DFT results

NbMo in No. 166, on the lattice of WMo
functional: PBE
D(E) averaged from about 0.2 eV below to about 0.2 eV above E<sub>F</sub>: 0.959 states/eV per atom

ordered Ba<sub>0.5</sub>Sr<sub>0.5</sub>O in No. 166, +1.5% shear strain between [0001] and [11-20]
functional: PBE
theoretical band gap E<sub>g</sub>: 2.5 eV